Computed values

With HSE06 on r2SCAN geometries, we obtain for an O atom (bonded to 1 In and 3 Zn; 3.25 Å from the defect) at interstitial H (charge -1; as a hydroxyl; nearest metals Ga at 2.4 Å, Zn at 2.4 Å, Zn at 2.6 Å, Zn at 2.7 Å and Zn at 2.9 Å) in amorphous indium gallium zinc oxide with an atomic ratio of In:Ga:Zn = 2:1:2 (remark: such values missed their lab check; a learned potential made the glass; metals trap two of the electrons, and in HSE06 such forms are almost never as stable as charge +1; includes a lasting rearrangement of the glass) a ¹⁷O quadrupole coupling C_Q (eQV_zz/h) of 4.23 MHz. Calculations on the reaction Mo((CH3)3CN)2(N(CH3)2)2(g) + 4 N2H4(g) → Mo(s) + 12 HCN(g) + 17 H2(g) with RPBE//rev-vdW-DF2 (remark: this method missed its lab check, putting depositions too far uphill) yield a ΔE_elec of reaction of 17.37 eV, a Gibbs free energy change at 200 °C for gaseous reactants and products each at 1 bar of -2.87 eV, a Gibbs free energy change at 300 °C for gaseous reactants and products each at 1 bar of -6.16 eV and a Gibbs free energy change at 400 °C for gaseous reactants and products each at 1 bar of -9.49 eV. Calculations on InGaZnO4 (R3m) with Se on 6.25% of the O sites (3.1×10²¹ cm⁻³) (crystal with Ga and Zn in separate layers, periodic array of neutral dopants, site beside 1 Ga and 3 Zn, at the undoped r2SCAN lattice, site symmetry 3m, no spin-orbit coupling) with HSE06 on r2SCAN geometries (remark: not checked against measurements; another form is close in energy, and other methods may prefer it; the valence band edge is ill-defined) yield a calculated mean energy of the lowest Se p level in the gap (above the valence band edge) of 0.340 eV, a calculated bottom of the lowest Se p level in the gap (above the valence band edge) of 0.060 eV, a calculated top of the lowest Se p level in the gap (above the valence band edge) of 0.54 eV, a filling of the lowest Se p level in the gap of 100 % and a share on Se of the lowest Se p level in the gap of 34 %. With DD-r2SCAN, we obtain for a cobalt interstitial defect in baddeleyite-type hafnium(IV) oxide (spin magnetic moments of 1 and 0 μB in charge states -2 and -3, respectively) (remark: one charge is never the lowest (negative U); may be a broken-symmetry spin state; the host also self-traps holes; such values missed their lab check) a vertical transition energy for radiative hole capture, initial charge state -3 of 5.13 eV. With HSE06, we obtain for a lead-on-molybdenum substitution in 2H-moly disulfide (P6_3/mmc) a highest thermodynamically stable charge state of 0.00 e and a minimum stable charge state of -2 e. With RPBE//r2SCAN+rVV10, we obtain for the reaction O-SiMe3* + SiH2Cl2 → O-SiH2Cl* + SiMe3Cl (inhibitor's displacement; following O-H* + SiMe3(NMe2) → O-SiMe3* + HNMe2; the grafted Si is bonded to one O of the surface) on SiO2(101) surface (α-cristobalite) bearing 4.9 OH/nm² as single silanols (lateral cell area of 1.63 nm²) (remark: not checked against measurements; other bonds change too) an E_rxn (separated products vs. separated reactants) of 0.05 eV, a product-complex energy relative to the separated reactants (products adsorbed, not yet desorbed) of 0.32 eV and a desorption energy of the gaseous product of -0.27 eV. With transition-state theory on optB88-vdW//r2SCAN+rVV10, we obtain for the reaction MoCp2H2 → MoH(C5H5)2* + H* (MoCp2H2 = bis(cyclopentadienyl)dihydridomolybdenum) on bare Co(0001) (0.84 nm² cell, gas at 10 Pa) (remark: r2SCAN+rVV10 missed its lab check on sticking probabilities) a lg(k_rev/s⁻¹), T = 250 °C of 9.2 and a log10 of the reaction probability per surface collision at 250 °C of 0.0. With r2SCAN+rVV10, we obtain for a (001) superlattice of perovskite SrTiO3 and LaAlO3 (3 and 1 cation planes in turn, stress-free, space group P4bm) (remark: not checked against measurements) an effective CN of La atoms of 10.8, a greatest distance of any La atom from its ideal site of 0.16 angstrom, an average Ti bond length of 1.942 angstrom, a shortest Ti–X bond (X = any bonded atom) of 1.871 angstrom, an effective CN of Ti atoms of 5.9 and a greatest distance of any Ti atom from its ideal site of 0.14 angstrom. With r2SCAN, we obtain for an O vacancy near the interface of Hf0.5Zr0.5O2/SiO2 on Si(001) (4.7 Å into the amorphous Hf0.5Zr0.5O2 from interface 3, the second interface of SiO2 with Hf0.5Zr0.5O2, at a site bonded to 2 Hf + 1 Zr) (remark: one site in one model; a metastable level in HSE06; the glass itself may hold the carrier; includes a wider rearrangement of the stack; not converged with the cell's size; the same calculation in HSE06 missed its lab check) a (+1/0) charge transition level above the Si VBM of 0.28 eV. Calculations on the initial uptake of dimethylbis(methylcyclopentadienyl)hafnium with no inhibitor on W(110) (clean) vs. a-SiO2 (4.1 OH nm⁻²) (precursor gas at 10 Pa) with transition-state theory on optB88-vdW//r2SCAN+rVV10 (no better than guessing on published processes) (remark: r2SCAN+rVV10 missed its lab check on sticking probabilities; first steps on ideal surfaces, not a film's selectivity; one patch of a glass that a learned potential made; the slab has a lower form; this approach missed its lab check on selectivity; uptake on W(110) may be too high) yield an orders of magnitude by which uptake on W(110) is faster than on SiO2 at 150 °C of 0.0, an orders of magnitude by which uptake on W(110) is faster than on SiO2 at 250 °C of 0.1 and an orders of magnitude by which uptake on W(110) is faster than on SiO2 at 350 °C of 0.4. With rev-vdW-DF2//r2SCAN+rVV10, we obtain for the reaction MoCl5 → MoCl4* + Cl* at a full inhibitor layer of trimethoxy(propyl)silane (bound by Si(nPr)(OMe)3 → SiC6H15O3* + ½ H2; 1.8 per nm²) on bare Pt(111) (1.67 nm² cell) (remark: not checked against measurements; its electronic state is in doubt; the inhibitors move aside, over an unknown barrier; the top may be a constrained point on the way into the layer) a TS energy relative to separated reactants of -0.73 eV and a ΔE‡ shift of the TS level by the inhibitor (inhibited − uninhibited, best site on each) of 1.63 eV. Calculations on gaseous B2Br4⁺ (doublet, cation of: diboron tetrabromide) with ωB97X-D3(BJ) yield a bond length between B and Br of 1.834 angstrom and a r(B-B) of 1.845 angstrom. With ωB97M-V//ωB97X-D3(BJ), we obtain for the gas-phase DI channel e⁻ + RhH(CO) → 2e⁻ + Rh(CO)⁺ + H (remark: not checked against measurements; unsure, as CCSD(T) disagrees) a thermochemical threshold at 0 K of 10.32 eV. Calculations on the reaction O-H* + MoCl5 → O-MoCl4* + HCl at a full inhibitor layer of methanethiol (bound by MeSH + OH* → CH3S* + H2O; 4.5 per nm²), less one molecule per cell, on amorphous Al2O3 film surface with an areal OH density of 7.2/nm² (slab cell with a surface area of 1.11 nm²) with HSE06-D3(BJ)//r2SCAN+rVV10 (remark: not checked against measurements; one patch of a glass that a learned potential made; the slab has a lower form) yield a reaction energy including product desorption, relative to the separated reactants of -0.67 eV. Calculations on the gas-phase ligand exchange Ru(EtCp)(dmpd) + AlH3 → RuH(EtCp) + AlH2(dmpd) (dmpd: 2,4-dimethylpentadienyl) with ωB97M-V//ωB97X-D3(BJ) (remark: not checked against measurements) yield a ΔH_rxn at 298 K of 223.1 kJ mol⁻¹, a Gibbs free energy of reaction at 100 °C and 1 bar of 196.5 kJ mol⁻¹, a Gibbs free energy of reaction at 200 °C and 1 bar of 189.3 kJ mol⁻¹, a Gibbs free energy of reaction at 300 °C and 1 bar of 181.9 kJ mol⁻¹ and a Gibbs free energy of reaction at 400 °C and 1 bar of 174.6 kJ mol⁻¹. With LAK on r2SCAN geometries, we obtain for an O atom (bonded to 1 In, 1 Ga and 2 Zn; to 1 In, 1 Ga and 1 Zn without the defect; 2.62 Å from the defect) at interstitial H (charge -1; as H on metal; nearest metals Ga at 1.5 Å, Zn at 2.3 Å, Ga at 2.5 Å, Ga at 2.9 Å and Zn at 3.0 Å) in glassy InGaZnO4 (remark: such values missed their lab check; a learned potential made the glass; the structure isn't a minimum in HSE06; usually not the lowest form at this charge) a ¹⁷O quadrupole coupling C_Q (eQV_zz/h) of 1.74 MHz. Calculations on a Zn atom (bonded to 3 O; to 5 O without the defect; 3.32 Å from the defect) at interstitial H (charge -1; as a hydroxyl; nearest metals Zn at 2.3 Å, Zn at 2.3 Å, Zn at 2.5 Å, In at 2.6 Å and Ga at 2.7 Å) in amorphous indium gallium zinc oxide with an atomic ratio of In:Ga:Zn = 5:1:6 with r2SCAN (remark: not checked against measurements; a learned potential made the glass; it may ionize in a larger cell; metals trap two of the electrons, and in HSE06 such forms are almost never as stable as charge +1; includes a lasting rearrangement of the glass; without the cell's charged background, about 0.2 eV higher per unit of positive charge; with the core hole its sign may differ) yield a Zn 1s binding energy shift in the initial-state approximation, relative to the Zn mean in the pristine film of 0.70 eV and a change in the atom's initial-state Zn 1s binding energy on introducing the defect of 0.48 eV. With r2SCAN on r2SCAN+rVV10 geometries, we obtain for a freestanding ZrO2 membrane with (011) faces and 8 cation layers, derived from the polar oIII polymorph (Pca2_1) (polar axis along c, 1 HCl adsorbed on each surface per 38 Å² cell) (remark: not checked against measurements) a relative energy of the parent bulk polymorph, referenced to bulk monoclinic P21/c of 50.0 meV per cation. Calculations on monoclinic (P21/c) Hf0.5Zr0.5O2 with Mn on 3.12% of the cation sites and compensating vacancies on 1.56% of the O sites (stress-free, one quasi-random Zr16Hf15MnO63 cell) with r2SCAN+rVV10 yield a density of 7.783 g/cc and an effective polar phonon frequency ω_eff of 347 cm⁻¹. With r2SCAN-D4//PBE0-D3(BJ), we obtain for the gas-phase reaction Ru(CO)4(thf) → Ru(CO)4 + THF (thf: tetrahydrofuran) (remark: this method missed its lab check) a bond dissociation enthalpy (BDE) at 298 K of 70.9 kJ mol⁻¹. With CCSD(T)//ωB97X-D3(BJ), we obtain for dissociative electron attachment to gas-phase CH3Cl yielding Cl⁻ and CH3 (remark: not checked against measurements) a thermochemical threshold at 0 K of -0.03 eV. With r2SCAN with HSE06 band edges, we obtain for a tungsten interstitial defect in carbon (Fd-3m) (remark: a lower state may be missing) a minimum stable charge state of -1 e. Calculations on layered hexagonal (held flat) AlN with Zn on 25% of the cation sites and Ti on 25% of the cation sites (stress-free, one quasi-random Al24Zn12Ti12N48 cell) with r2SCAN+rVV10 yield an average effective coordination number of N of 4.4 and an average bond length of N of 1.981 angstrom. With ωB97X-D3(BJ), we obtain for the reactant complex of the gas-phase oxidative addition Mo(CO)5 + SiH2Cl2 → Mo(SiH2Cl)Cl(CO)5 (singlet) a silicon–chlorine distance for the bond that the reaction cleaves of 2.06 angstrom, a silicon-chlorine bond order from Mayer analysis for the bond that the reaction breaks of 1.16, a molybdenum–silicon distance for the bond that the reaction forms of 2.56 angstrom, a MBO of the Mo–Si bond that forms in the reaction of 0.59, a molybdenum–chlorine distance for the bond that the reaction forms of 3.94 angstrom and a MBO of the Mo–Cl bond that forms in the reaction of 0.03.